Calculated properties

Compound; Space group; System; Method; Remark; Result; observed
Hf8B3NO4; R-3m; -; AM05; -; average DOS within approximately ±0.4 eV of the Fermi level 0.282 states/eV per atom; -
Bi3Sb3Se4Te5; P1; neutral Bi on the Te site (Bi_Te) (next to 1 Bi and 2 Sb), supercell size: 30 atoms; r2SCAN+D3(BJ); -; "average displacement of first-nearest-neighbor atoms away from the defect site -0.146 Å; maximum host-atom displacement Δr_max 0.288 Å"; -
HfCoSi(110) slab; F-43m; 4.0 Å slab; DFT (PBEsol); -; WF 3.55 eV; -
Sc2Ge2Te5; P-3m1; neutral Ge vacancy (V_Ge), 36-atom simulation cell, with respect to the elemental phases; PET-OMat-S (machine-learned potential); doubtful: it includes the strain energy of another functional's geometry; ΔE_f -0.73 eV; -
ordered Hf0.5Zr0.5N; P-6m2; -; DFT-LDA; -; "lattice parameter a 3.123 Å; c-axis lattice parameter 5.383 Å"; -
RbKNb2O6; Amm2; N-for-O substitution (N_O) (site 4 of 4), 16.7% N doping; DFT (PBEsol); doubtful: the moment doesn't fit the electron count, so bands are partly filled on this k-mesh; "total spin magnetic moment of the cell 0.750 Bohr magnetons; highest spin moment of any atom 0.433 Bohr magnetons"; -
β-Sn; -; -; DFT (PBEsol); -; average DOS within approximately ±0.4 eV of the Fermi level 0.507 states/eV per atom; -
L12 CuAu3(111) slab; -; 9.2 Å slab; DFT (PBE); doubtful: it includes the strain energy of another functional's geometry; surface energy γ 1.01 J/m2; -
w-AlN(10-10) slab; -; 13.5 Å slab; rSCAN; -; VBM depth below vacuum 5.93 eV; AlN (P63mc): ionisation energy = 9.5 eV (air-exposed epitaxial film, unchanged after sputter and anneal, synchrotron ARUPS)
Ga3Al4As7; Cm; Mg-for-Ga substitution (Mg_Ga) (site 2 of 3), 1 out of 9; DFT (PBEsol); doubtful: it includes the strain energy of another functional's geometry; energy of substitution 0.50 eV; -
RuNi(101) slab; P4/mmm; 8.5 Å slab; DFT (PBEsol); -; WF 5.25 eV; -
Sr3ZrHf2O9; Cmmm; -; mBJ; -; electron band mass 0.64 m_e; -
zinc-blende AlP(110) slab; F-43m; 9.7 Å slab; DFT (r2SCAN); -; EA 4.56 eV; -
monoclinic Cu2GeS3(010) slab; -; 5.6 Å slab; PET-OMat-S (machine-learned potential); -; surface energy γ 0.36 J/m2; -
Zr2TiSSe5; Cm; -; PBE+D3(BJ); -; mean interlayer d-spacing 5.936 Å; -
NiAs-type SnCu(10-10) slab; -; 14.2 Å slab; DFT (r2SCAN); doubtful: it includes the strain energy of another functional's geometry; surface energy γ 0.88 J/m2; -
InGaAl2O6; Cm; -; DFT (PBE); doubtful; hole eff. mass (directional harmonic avg.) 3.528 m_e; -
Fe2Ni(0001) slab; P-3m1; 12.1 Å slab; DFT (PBEsol); -; WF 4.09 eV; -
PbSiGe2; Pmn21; -; DFT (PBE); -; average DOS within approximately ±0.2 eV of the Fermi level 0.108 states/eV per atom; -
NaCu4S4; P-3m1; -; SCAN; doubtful: it includes the strain energy of another functional's geometry; heat of formation -0.49 eV per atom; -
Si; P-1; neutral vacancy (V_Si) (site 3 of 4), 32-atom simulation cell, with respect to the elemental phases; GFN1-xTB (tight binding); -; ΔE_f 1.95 eV; -
Ta2NbC3; C2/m; P substituting for C (site 2 of 2), 1 in 15; DFT (PBEsol); -; average DOS within approximately ±0.4 eV of the Fermi level 0.344 states/eV per atom; -
In6NP2As3; P3m1; -; DFT (r2SCAN); -; "lattice parameter a 4.145 Å; c-axis lattice parameter 20.39 Å"; -
Si2CN4(100) slab; Aea2; 13.8 Å slab; HSE06@PBE; -; VBM depth below vacuum 7.47 eV; -
ZrTiGe2; P-6m2; (11-20) surface, 5.9 Å film; DFT-LDA; -; WF 4.22 eV; -
Li3LaCSe; Cm; As-for-Se substitution (As_Se), 1 out of 4; PBE+D3(BJ); -; energy of substitution 1.93 eV; -
ordered KBr0.25Cl0.75; Im-3m; -; r2SCAN+D4; -; "hole eff. mass (directional harmonic avg.) 1.199 m_e; enthalpy of mixing ΔH_mix from the Pm-3m end members KCl and KBr 8.272 meV atom⁻¹"; -
Co3NiGeSi3; R3; neutral Si vacancy (V_Si), 32-atom simulation cell, with respect to the elemental phases; SevenNet-l3i5 (machine-learned potential); -; ΔE_f 1.03 eV; -
VNi2; -; (001) slab, ca. 8 Å thick; DFT (PBEsol); -; "lattice parameter a 2.502 Å; cell length b 3.522 Å; average nearest-neighbour interatomic distance 2.455 Å; out-of-plane distance between the outermost atoms 6.141 Å"; -
W3Ge2Si4; C2/m; -; DFT-LDA; doubtful; average DOS within approximately ±0.2 eV of the Fermi level 0.123 states/eV per atom; -
HfSn3O8; P2/m; Ga-for-Sn substitution (Ga_Sn) (site 2 of 2), 1 out of 6; MACE-MPA-0 (machine-learned potential); -; energy of substitution 1.14 eV; -
alpha-cristobalite GeO2; P41212; N-for-O substitution (N_O), 1 out of 16; DFT (r2SCAN); -; "total spin magnetic moment of the cell 1 Bohr magnetons; highest spin moment of any atom 0.636 Bohr magnetons"; -